Simulation summary

Task: estimate the r2SCAN+rVV10 with HSE06 band edges result for a CsPbCl₃(110) [Pm3̄m]/CsPbBr₃(010) [Pnma] junction.
Answer: valence band step from CsPbBr₃ to CsPbCl₃ 0.206 eV and conduction band step from CsPbBr₃ to CsPbCl₃ 0.0908 eV

Task: estimate the r2SCAN+rVV10 result for CdCN₂(112̄0) [R3̄m] with a ZnO(112̄0) [P6₃mc] overlayer.
Answer: separation work 0.857 J m-2, minimum interfacial distance 2.04 Å and potential step due to the interface dipole 1.52 eV

Task: estimate the r2SCAN+rVV10 result for Gd₂Ti₂O₇(100) [Fd3̄m] with a CaMoO₄(001) [I4₁/a] overlayer.
Answer: separation work 1.26 J m-2, minimum interfacial distance 2.19 Å and potential step due to the interface dipole 0.0462 eV

Task: estimate the GGA-PBEsol result for NiZnAl₂ (P4₂/mnm, tetragonal).
Answer: formation energy -0.35 eV/atom

Q: What does r2SCAN+rVV10 with HSE06 band edges give for a Sb₂S₃(100) [Pnma]/Sb₂Se₃(100) [Pnma] junction?
A: The valence band step from Sb₂Se₃ to Sb₂S₃ is -0.270 eV and the conduction band step from Sb₂Se₃ to Sb₂S₃ is 0.174 eV.

Q: What does r2SCAN+rVV10 give for Ba₅Sb₄(100) [Cmce] with a CdTe(100) [F4̄3m] overlayer?
A: The separation work is 1.39 J m-2, the minimum interfacial distance is 2.83 Å and the potential step due to the interface dipole is 1.05 eV.

Q: What does r2SCAN+rVV10 with HSE06 band edges give for Mo0.5W0.5Se2 on HfS2?
A: The conduction band step from HfS₂ to Mo₀.₅W₀.₅Se₂ is 1.17 eV.

Q: What does r2SCAN with HSE06 band edges give for a ScSi contact to CdSe(101̄0) (remark: this method failed a lab check: a barrier's change between two contacts on one III–V crystal; this method failed a lab check: a barrier's change between two nitrides or other such compounds on Si or Ge)?
A: The Schottky barrier height for electrons is 0.0792 eV and the Schottky barrier height for holes is 1.34 eV.

Task: estimate the r2SCAN+rVV10 with HSE06 band edges result for a TeO₃(011̄2) [R3̄c]/ZnP₂(001) [P4₃2₁2] junction.
Answer: valence band step from ZnP₂ to TeO₃ -1.93 eV and conduction band step from ZnP₂ to TeO₃ -0.905 eV

Q: What does r²SCAN give for BiGaGe₇O₁₈ (P1̄, triclinic)?
A: The incompressibility is 227 GPa.

Task: estimate the r2SCAN+rVV10 with HSE06 band edges result for a PbTe(100) [Fm3̄m]/SnTe(100) [Fm3̄m] junction.
Answer: valence band step from SnTe to PbTe -0.735 eV and conduction band step from SnTe to PbTe -0.604 eV

Task: estimate the r2SCAN+rVV10 result for RbI(110) [Fm3̄m] with an In(110) [I4/mmm] overlayer, coincidence cell 3.
Answer: minimum interfacial distance 3.25 Å and potential step due to the interface dipole 0.735 eV

Task: estimate the r2SCAN+rVV10 result for monolayer HfSe2 on PdBi2.
Answer: work of adhesion W_adh for rigid separation 0.395 J m-2, vertical separation dz at the interface 3.32 Å, WF of the contact 3.77 eV and VL shift on addition of the two-dimensional layer 1.14 eV

Task: estimate the r2SCAN+rVV10 result for AlGaN₂(100) [Pmc2₁] [wurtzite (11-20)] with a LaRu₂(110) [Fd3̄m] overlayer (remark: this method failed a lab check: work of separation).
Answer: separation work 2.50 J m-2

Q: What does r²SCAN give for Ta₂Nb₁₀SnC₄P₇ (P6̄m2, hexagonal)?
A: The net magnetization is 0.00 μB/atom.

Task: estimate the r2SCAN+rVV10 with HSE06 band edges result for P-3m1 MgCl2(0001) on P-6m2 InSe(0001).
Answer: valence band step from InSe to MgCl₂ -3.28 eV and conduction band step from InSe to MgCl₂ 2.62 eV

Q: What does r²SCAN give for WMoC₂ (P6̄m2, hexagonal)?
A: The shear modulus is 275 GPa and the Young's modulus is 665 GPa.

Q: What does r²SCAN give for Nb2PS (Pmm2)?
A: The net magnetization is 0.00 μB/atom.

Task: estimate the r2SCAN+rVV10 result for MoSSe monolayer (Se side down) in contact with TiS₂.
Answer: work of adhesion W_adh for rigid separation 0.293 J m-2, vertical separation dz at the interface 3.37 Å, WF of the contact 5.95 eV and VL shift on addition of the two-dimensional layer 0.188 eV

Q: What does r2SCAN+rVV10 give for BeTe(100) [F4̄3m] with a MoSi₂(001) [I4/mmm] overlayer, coincidence cell 2 (remark: this method failed a lab check: work of separation)?
A: The separation work is 1.15 J m-2.

Task: estimate the r2SCAN+rVV10 result for Pnnm CrB4(101) on F-43m ZnS(100).
Answer: minimum interfacial distance 1.85 Å and potential step due to the interface dipole -1.51 eV

Q: What does r2SCAN+rVV10 with HSE06 band edges give for a film of Cu(110) [Fm3̄m] on CsCl(110) [Pm3̄m] (remark: this method failed a lab check: a barrier's change between two metals on one substrate)?
A: The Schottky barrier height for electrons is 2.42 eV and the Schottky barrier height for holes is 4.17 eV.

Q: What does r2SCAN+rVV10 give for RuS₂(100) [Pa3̄] with a TiO₂(112) [I4₁/amd] overlayer?
A: The separation work is 1.67 J m-2, the minimum interfacial distance is 2.12 Å and the potential step due to the interface dipole is 0.473 eV.

Task: estimate the r2SCAN+rVV10 result for ZnS(100) [F4̄3m] with a NbSb₂(001) [C2/m] overlayer, coincidence cell 2.
Answer: minimum interfacial distance 2.40 Å and potential step due to the interface dipole -2.70 eV